Compound & Space group & Method & Result \\
\hline
MgNi12Ga3 & P4/mmm, no. 123 & r2SCAN meta-GGA & ρλ product along the least favorable axis 23.9 ×10⁻¹⁶ Ω m²; spin polarization of the current 14 % \\
Ba2AgPuS5 & Cmc21 & r²SCAN+rVV10 & ρλ product along the least favorable axis 378 ×10⁻¹⁶ Ω m²; spin polarization of the current -15 % \\
Sr3Ag3Zn2 & Cmcm & r2SCAN meta-GGA & ρλ product along the least favorable axis 31.8 ×10⁻¹⁶ Ω m² \\
ZrRu3B2 & P6/mmm, no. 191 & r2SCAN meta-GGA & ρλ product along the least favorable axis 11.8 ×10⁻¹⁶ Ω m² \\
TiRuIrPt & Pmmm, no. 47 & r2SCAN meta-GGA & ρλ product along the least favorable axis 9.69 ×10⁻¹⁶ Ω m² \\
Pd6Cu3Ag2 & R-3m & r2SCAN meta-GGA & ρλ product along the least favorable axis 20.1 ×10⁻¹⁶ Ω m² \\
Cu5GaSi & Cmcm, no. 63 & r2SCAN meta-GGA & ρλ product along the least favorable axis 14.6 ×10⁻¹⁶ Ω m² \\
MgTi2Ir3 & P4/mmm & r2SCAN meta-GGA & ρλ product along the least favorable axis 22.4 ×10⁻¹⁶ Ω m² \\
La2BiTe & R-3m & r²SCAN+rVV10 & ρλ product along the least favorable axis 25.1 ×10⁻¹⁶ Ω m² \\
CaCu2Sb2 & I4/mmm & r2SCAN meta-GGA & ρλ product along the least favorable axis 19.7 ×10⁻¹⁶ Ω m² \\
In15Bi & P-6m2 & r2SCAN meta-GGA & ρλ product along the least favorable axis 11.8 ×10⁻¹⁶ Ω m² \\
Ba2AuGe & Cmcm, no. 63 & r2SCAN meta-GGA & ρλ product along the least favorable axis 341 ×10⁻¹⁶ Ω m² \\